Computed values

Formula	Case	Functional	Remark	Thermochemical reaction threshold ΔE(0 K) [eV]
SiH3O⁺ (rearranged structure) + SiF2⁻ ion-pair channel of electron collisions with SiF2(OSiH3) in the gas phase	-	B2GP-PLYP-D3(BJ)//ωB97X-D3(BJ)	not checked against measurements	9.59
the gas-phase dissociative ionization e⁻ + MoO2Cl(OEt) → MoOCl(OEt)⁺ + O + 2 e⁻	-	B2GP-PLYP-D3(BJ)//ωB97X-D3(BJ)	not checked against measurements	14.47
gas-phase dissociative ionization e⁻ + SiMe(NCO) → SiMe + NCO⁺ + 2 e⁻	-	CCSD(T)//ωB97X-D3(BJ)	not checked against measurements	16.49
reaction NiPr(g) + e⁻ → CH3CHN⁻(g) + CH3(g)	parent molecule: isopropylnitrene	CCSD(T)//ωB97X-D3(BJ)	not checked against measurements	0.19
gas-phase DEA reaction LaCl3(OH2) + e⁻ → LaCl2(OH2) + Cl⁻	-	CCSD(T)//ωB97X-D3(BJ)	not checked against measurements	1.94
gas-phase dissociative electron attachment e⁻ + SnMe3(CH2Ph) → SnMe2(CH2Ph) + CH3⁻	-	ωB97M-V//ωB97X-D3(BJ)	not checked against measurements	2.90
the gas-phase dissociative ionization e⁻ + MoMe(CO)3 → MoMe(CO)2 + CO⁺ + 2 e⁻	-	r²SCAN-D4//ωB97X-D3(BJ)	not checked against measurements	15.80
gas-phase dissociative ionization e⁻ + Mn(allyl)2 → Mn(allyl)⁺ + allyl + 2 e⁻	-	PBE0-D3(BJ)//ωB97X-D3(BJ)	not checked against measurements; a ground state's spin is unsure	8.76